Simulation summary

rutile GeO<sub>2</sub> (space group P4<sub>2</sub>/mnm, tetragonal), Ag at the Ge position, in its lowest form at each charge / DD-r2SCAN (remark: not checked against measurements) / (0/-) charge transition level above the VBM 1.90 eV / pressure coefficient of the (0/-1) charge transition level with respect to the valence band edge 11 meV/GPa / pressure coefficient of the (0/-1) transition level relative to the conduction band, as depth below the CBM 41 meV/GPa
the product complex of the gas-phase ligand exchange MoOF4 + AlI3 → MoOF3I + AlFI2, singlet / PW6B95-D3(BJ)//ωB97X-D3(BJ) (ωB97X-V for some structures) (remark: not checked against measurements) / ΔH_298 with respect to the isolated reactants -139.3 kJ/mol
aqueous reaction H2O + H4O6Si4 (SMILES O1[SiH]2O[SiH]3O[SiH]1O[SiH](O2)O3) → H6O7Si4 (SMILES O[SiH]1O[SiH]2O[SiH](O)O[SiH](O1)O2), undissociated molecules at 1 mol/L in pure water, no explicit solvent / ωB97M-V/C-PCM//B3LYP-D4 (remark: checked against only a few measurements) / G(products) − G(reactants) at 25 °C -52.6 kJ/mol
layered hexagonal (held flat) GaN with Y on 8.33% of the cation sites, clamped to the wurtzite phase's (0001) plane at -3% biaxial strain, one quasi-random Ga44Y4N48 cell / r2SCAN+rVV10 / volume/cation 24.83 Å³ / ratio of lattice constants c/a 1.862 / mean in-plane stress (tensile positive) -16.8 GPa
ZrSi<sub>2</sub> (space group Cmcm, orthorhombic), Pt at the Si position, the 4c Si site whose nearest neighbor is Si at 2.60 Å / GGA-PBEsol (remark: not checked against measurements) / relative formation energy of Pt (most stable site = 0) under extreme Zr-rich conditions, at which a native defect forms at no energy cost 0.00 eV / relative formation energy of Pt (most stable site = 0) under extreme Si-rich conditions, at which a native defect forms at no energy cost 0.77 eV / formation energy relative to the most stable Pt site, at the midpoint of the chemical potential range 0.00 eV
HBr on Mo(110) with 6.2 preadsorbed Br atoms per nm², 1.12 nm² cell / r2SCAN+rVV10//rev-vdW-DF2 (remark: the same calculation in rev-vdW-DF2 missed its lab check on clean surfaces) / binding energy to the surface (negative if bound) -0.51 eV / change in adsorption energy relative to the clean surface (positive = weaker binding) 0.08 eV
Co diffusion along the Σ5(210)[001] symmetric tilt GB in bcc Nb / r²SCAN (remark: this method missed its lab check; may depend on the cell's width) / migration energy of the Co interstitial or interstitialcy along [1-20] 2.44 eV
zinc-blende BP, Be at the B position, charge -1, no free-carrier scattering, 1e20 defects/cm³ / r2SCAN + T-matrix and Boltzmann transport (remark: this method missed its lab check on dopants that give free carriers) / drop in κ<sub>lat</sub> at room temperature 27 % / added lattice thermal resistivity Δ(1/κ<sub>L</sub>) at room temperature 0.78 m K/kW